DD-RSH-CAM predicts that Y_Al in Al7BN8 in Cm, no. 8 (ordered alloy, Wyckoff position 4b, coordinated by 4 N at an average distance of 1.90 Å) (remark: this charge state isn't settled) has a displacement of Y from the lattice site in charge state 0 of 0.19 Å.